Calculated properties

## unsupported (101) nanosheet comprising 6 cationic layers of t-Hf₀.₅Zr₀.₅O₂ (P42/nmc), indexed on a 3.6 × 3.6 × 5.2 Å cell, Hf and Zr in alternate planes, with 2 H2O taken up on each face, doped with 2 Y for Hf and 1 O vacancy per 45 Å² cell, dopants in the second cation layer at the face with the higher vacuum level before doping
r2SCAN on r2SCAN+rVV10 geometries results
remark: not checked against measurements
energy of solution of cubic bixbyite Y₂O₃ with formation of monoclinic HfO₂: -0.353 eV per Y